Ta4InGeN2 (space group #187) was studied in HISS, where its calculated electronic band gap equals 0.00 eV.
Cu3As (space group #221) was studied in rev-vdW-DF2, where its wavenumber of the lowest-lying optical phonon at the Brillouin zone centre (negative if imaginary) equals -115.9 1/cm.
Within PBEsol+U, Fr2MoOI5 (space group #107) (uniaxial [110] strain of -4.5%) (remark: not the ground state) is found to have a net spin moment of 0.11 μ_B/atom.
Within DD-r2SCANH, SrCO3 (space group #160) ((11-20)-plane biaxial strain: -0.75%) is found to have a calculated smallest direct gap of 8.501 eV.
Within rMS-RPBEl, AuCd (space group #62) is found to have a DOS within ~0.2 eV of E_F of 0.277 states/eV per atom.
Rb2NaHgF6 (space group #225) (constrained to the Rb2NaZnF6 lattice) was studied in PET-MAD-S 1.6 (machine-learned potential) (remark: without LO-TO splitting), where its highest-frequency Γ mode without LO–TO splitting equals 569 1/cm.
Within DFT (r2SCAN), ScBr2Cl (space group #1) is found to have a calculated electronic band gap of 3.42 eV.
CaSiTeO6 (space group #188) was studied in DFT (PBEsol), where its K_0 equals 123 GPa.
ordered Nb2Te0.5S0.5 (space group #74) was studied in HSE06+D3(BJ), where its DOS within ~0.4 eV of E_F equals 0.463 states/eV per atom and its energy of mixing ΔE_mix (reference states: Nb2Te and Nb2S, both in space group P4/nmm) equals 33.14 meV per atom.
Ba2SrNb2O8 (space group #166) was studied in DFT (r2SCAN), where its mass density equals 5.083 g/cm3, its average nearest-neighbor distance ⟨d_NN⟩ equals 2.008 Å, its a equals 6.030 Å, its lattice constant c equals 21.05 Å and its average distance from the Nb site to its 4 nearest neighbors equals 1.847 Å.
MgAg2GeS4 (space group #121) was studied in SCAN, where its E_form equals -0.63 eV per atom.
Mg3HgO4 (space group P3m1) was studied in SevenNet-l3i5+D3(BJ) (machine-learned potential), where its E_form equals -2.02 eV per atom.
Within hybrid DFT (HSE06), Ca2CuNiGe2 (space group P-4m2) is found to have an elastic stiffness c33 of 93.18 GPa, an elastic stiffness c44 of 34.80 GPa, a Poisson's ratio (Hill) of 0.241, a longitudinal wave velocity of the polycrystalline aggregate of 4.804 km/s, a shear sound speed (polycrystalline) of 2.804 km/s and a θ_D from the mean sound velocity of 342.4 K.
Within HSE06+D3, 2H-WSe2 (applied [11-20]–[1-100] shear of +3.6%) is found to have an average nearest-neighbor distance ⟨d_NN⟩ of 2.501 Å, a minimum first-shell coordination distance d_min of Se of 2.501 Å and a distance from selenium to the furthest atom in its first coordination sphere of 2.528 Å.
Ge2N2S (space group #139) was studied in SG4, where its wavenumber of the lowest-lying optical phonon at the Brillouin zone centre (negative if imaginary) equals -204.8 1/cm.
CuZn2AlS4 (space group #82) was studied in r2SCAN+D4, where its harmonic average of the effective mass of holes over crystal directions equals 0.685 m_0.
Within PET-OMat-S (machine-learned potential), chalcopyrite CdSnAs2 is found to have an E_form of -0.12 eV per atom. In the lab, CdSnAs2 (I-42d) shows a formation enthalpy of -60.7 kJ/mol.
MgZr3Pt2PdAl2 (space group #38) was studied in DFT (PBEsol), where its θ_D from the mean sound velocity equals 328.7 K.
Within HSE06+D3(BJ), AgAuS (space group #11) (+2% biaxial strain in (100), no Poisson relaxation) is found to have a calculated electronic band gap of 0.77 eV.
Within PET-OMat-S (machine-learned potential), MgCd5Se2Te4 (space group #156) is found to have a K_0 of 37 GPa.
Within LAK, CuAlO2 (space group R-3m) is found to have a calculated electronic band gap of 1.01 eV.
Within r2SCAN+D3(BJ)-ATM, MgPt3Se8 (space group #166) is found to have an E_form of -0.45 eV per atom.
Rh3Cu6InSn2 (space group #12) was studied in DFT (PBEsol), where its E_form equals -0.18 eV per atom.
Within HSE12, TaNb2Cr2Mo (space group #65) ((010)-plane biaxial strain: +2.4%) is found to have a wavenumber of the lowest-lying optical phonon at the Brillouin zone centre (negative if imaginary) of 75.83 1/cm.